First-principles data

Task: estimate the DFT-PBEsol result for LiNa2AgO2 (I4/mmm).
Answer: V/N 14.7 Å³ per atom

Q: What does GAM give for NiO4Sr3 (R-3c) (remark: doubtful: it includes the strain energy of another functional's geometry)?
A: The E_form is -1.86 eV/atom.

Q: What does GAM give for Fe5CoGa2 (Pbam)?
A: The net magnetization is 1.77 μB/atom.

Task: estimate the OFR2 result for Au3CoIn4 (P-3m1) (remark: doubtful: it includes the strain energy of another functional's geometry).
Answer: E_form -0.17 eV/atom

Task: estimate the SevenNet-l3i5 (machine-learned potential) result for CeCoNiSb2 (P4/nmm).
Answer: V/N 19.6 Å³ per atom

Task: estimate the PET-OMat-S (machine-learned potential) result for Cu2HfK2S4 (C2/m).
Answer: E_form -1.10 eV/atom

Task: estimate the r2SCAN+SOC result for InPt2Zr (P4/mmm) (remark: doubtful: it includes the strain energy of another functional's geometry).
Answer: E − E(Fm-3m ordering) 148.0 meV atom⁻¹

Q: What does v2-sregTM give for Rb2UBr6 (Fm-3m) (+3% biaxial strain in the (001) plane)?
A: The net magnetization is 0.22 μB/atom.

Q: What does r2SCAN+SOC give for BiCu4In3 (Cm)?
A: The calculated band gap is 0.00 eV.

Q: What does DFT (r2SCAN) give for PtGe4 (P3121)?
A: The c33 is 185.8 GPa, the c44 is 63.35 GPa, the ν (Hill average) is 0.258, the longitudinal sound velocity v_l (polycrystalline) is 4.518 km/s, the polycrystalline shear wave velocity is 2.579 km/s and the Debye temperature (elastic) is 325.5 K.

Q: What does HSE12 give for scheelite AsGdO4?
A: The hole effective mass (harmonic mean over directions) is 1.741 m_0 and the largest on-site spin moment is 6.956 Bohr magnetons.

Task: estimate the PBEsol+SOC result for AlFeReRu (F-43m) (in the unit cell of MnRuFeAl).
Answer: net magnetization 0.36 μB/atom

Task: estimate the r2SCAN+rVV10 result for Pt2Se3Te3Zr (P3m1).
Answer: V/N 24.5 Å³ per atom

Q: What does DFT-PBEsol give for Mg2Hg3ZnS6 (P3m1) (at 2 GPa)?
A: The calculated band gap is 0.53 eV.

Task: estimate the WC result for Ag2ZnSiS2Se2 (C2) (remark: doubtful: it includes the strain energy of another functional's geometry).
Answer: E_form -0.39 eV/atom

Q: What does DFT-PBEsol give for Co5Ir (P4/mmm) (-1% biaxial strain parallel to (001))?
A: The electronic DOS in a window of about ±0.2 eV centered on the Fermi energy is 1.284 states/eV per atom, the spin polarization P close to the Fermi level is -41.92 %, the largest on-site spin moment is 1.655 Bohr magnetons, the energy difference ΔE with respect to the unstrained lattice is 2.347 meV atom⁻¹ and the average in-plane stress (σ_xx + σ_yy)/2 (tensile > 0) is -3.359 GPa.

Task: estimate the PET-OMat-S (machine-learned potential) result for La3Mg4Sr (I4/mmm).
Answer: E_form -0.08 eV/atom

Task: estimate the DFT-PBEsol result for IrLiO6Sn2 (R3).
Answer: electronic DOS in a window of about ±0.2 eV centered on the Fermi energy 0.354 states/eV per atom, Voigt–Reuss–Hill shear modulus 62.44 GPa, Hill-averaged Young's modulus 161.0 GPa, c11 228.4 GPa, c12 98.08 GPa and c13 91.62 GPa

Task: estimate the DFT (r2SCAN) result for GeO4Pb2 (Pnma) (in the unit cell of Pb2SiO4).
Answer: calculated E_g^dir 3.257 eV

Task: estimate the DFT (r2SCAN) result for C4MoSi2Zr (P3m1) (P3m1-ordered, unlike-pair fraction 30%).
Answer: E_form 0.06 eV/atom

Q: What does PET-OMat-S (machine-learned potential) give for Fe2Ga (P-3m1)?
A: The Voigt–Reuss–Hill shear modulus is 56.62 GPa, the Hill-averaged Young's modulus is 148.6 GPa, the c11 is 263.8 GPa, the c12 is 91.99 GPa, the c13 is 48.23 GPa and the c33 is 282.3 GPa.

Q: What does DFT (r2SCAN) give for WIr2Co (Amm2)?
A: The electronic DOS in a window of about ±0.2 eV centered on the Fermi energy is 0.447 states/eV per atom, the spin polarization P close to the Fermi level is 18.45 %, the Voigt–Reuss–Hill shear modulus is 174.2 GPa, the Hill-averaged Young's modulus is 443.4 GPa, the largest on-site spin moment is 1.494 Bohr magnetons and the ν (Hill average) is 0.272.

Task: estimate the MACE-MPA-0 (machine-learned potential) result for Al6Pt5 (Immm).
Answer: Voigt–Reuss–Hill shear modulus 46.73 GPa, Hill-averaged Young's modulus 128.2 GPa, ν (Hill average) 0.371, longitudinal sound velocity v_l (polycrystalline) 4.509 km/s, polycrystalline shear wave velocity 2.040 km/s and Debye temperature (elastic) 275.9 K

Q: What does BEEF-vdW give for Ni2O5Pb3 (Cmmm) (remark: doubtful: it includes the strain energy of another functional's geometry)?
A: The E_form is -0.86 eV/atom.

Q: What does hybrid DFT (HSE06) give for KRbTeZn (F-43m)?
A: The E_form is -0.59 eV/atom.

Q: What does N12-SX give for Fe7N2Tl (P4/mmm)?
A: The net magnetization is 1.41 μB/atom.

Q: What does SCAN give for Ca2ISb (P3m1)?
A: The E_form is -1.42 eV/atom.

Task: estimate the DFT-PBEsol result for KLiO2Zn (C2/m).
Answer: V/N 12.7 Å³ per atom

Task: estimate the DFT-PBEsol result for Ga2GeNi12Ta (I4/mmm) (-4.5% biaxial strain parallel to (001)).
Answer: V/N 10.8 Å³ per atom

Q: What does DFT (r2SCAN) give for Li2Rh3 (R-3m) (in the unit cell of Rh3Ni2)?
A: The mean distance to the closest neighbouring atom is 2.526 Å and the average distance from the Li site to its 12 nearest neighbors is 2.623 Å.

Q: What does DFT (r2SCAN) give for Mg2HgZnS4 (R3m) (R3m order with 10% unlike pairs)?
A: The E_form is -1.10 eV/atom.

Task: estimate the DFT-PBEsol result for BiO6SbSr2 (R-3).
Answer: V/N 14.8 Å³ per atom